Si(100)-2×1 saturated with one OH and one H per dimer (OH groups aligned on one side of the row), cell's unreacted Si-H bonds (2, held in place) around the step O-H* + MoO2Cl2 → O-MoO2Cl* + HCl, simulation cell of 1.2 nm² by PBEsol Born charges (remark: not checked against measurements; the product may have lower forms; rough, from few k-points) => integrated molar absorption coefficient summed over their IR stretching bands (after the step, field normal to the surface) 16 km/mol